Calculated properties

iron indium titanium oxide (FeIn₂TiO₆) [#1] by r²SCAN+U => elastic stiffness constant C45 -8.1 GPa, elastic stiffness constant C46 9.0 GPa, elastic stiffness constant C56 -10.0 GPa
cesium potassium cadmium antimonide (CsKCd₂Sb₂) [#164] by r²SCAN+rVV10 => B/G 1.47, P-wave velocity V_P 3.13 km s⁻¹, shear-wave speed c_s 1.87 km s⁻¹, Debye-averaged speed of sound 2.07 km s⁻¹, T_D 186 K, theoretical minimum κ_L 0.35 W/mK
Ag3RhF6 [P21/c] by DFT-r2SCAN => V/N 14.1 Å^3/atom
Sc3IrC4 [Immm] by DFT-r2SCAN => mean atoms-in-molecules (AIM) charge on Sc 1.69 e, mean atoms-in-molecules (AIM) charge on Ir -0.28 e, mean atoms-in-molecules (AIM) charge on C -1.20 e
tantalum molybdenum oxide (TaMoO₅) [#15] by r²SCAN+U shifted to the HSE06 gap => RI (long-wavelength limit) 2.52, ε_inf 6.36, refractive index n (λ = 589 nm) 2.75, Δn (long-wavelength limit) 0.562, Δn at 589 nm 0.756, direct absorption onset at α = 1 μm⁻¹ 1.84 eV
Ba8P3NBr4 [R-3m] by r²SCAN+rVV10 => energy offset between the first and second valence bands 0.00 eV
yttrium copper magnesium oxide (YCuMg₁₄O₁₆) [#123] by DFT-r2SCAN => formation enthalpy -2.82 eV atom⁻¹
K4Tl2S5 [P-1] by r²SCAN+rVV10 => E above hull 4 meV/atom, E_coh 3.12 eV atom⁻¹, density 3.74 g/cc, formation energy E_f calculated with spin–orbit coupling (SOC) -0.959 eV atom⁻¹